Formula & Symmetry & System & Functional & Cleaving energy [J/m2] \\
\hline
3R-zirconium dichloride & R3m, no. 160 & ultrathin sheet, layer count 2 & PET-OMat-S+D3(BJ) (machine-learned potential) & 0.3 \\
MgSn2GeO4 & Pm & sheet, 1 layer & r2SCAN+rVV10 & 0.5 \\
carbon & R-3m, no. 166 & ultrathin sheet, layer count 3 & rev-vdW-DF2 & 0.4 \\
rhombohedral tungsten disulphide & - & ultrathin sheet, 1-layer-thick film & rev-vdW-DF2 & 0.4 \\
W4S7Te & Cm, no. 8 & ultrathin sheet, 1-layer-thick film & PBE+D3(BJ) & 0.5 \\
AgP2VSe6 & C2, no. 5 & ultrathin sheet, 1-layer-thick film & PBE+D3(BJ) & 0.4 \\
NbMoSe4 & Pmmn & sheet, 4 layers & PBE+D3(BJ) & 0.6 \\
boron nitride & P-6m2, no. 187 & ultrathin sheet, layer count 3 & DFT-LDA & 0.3 \\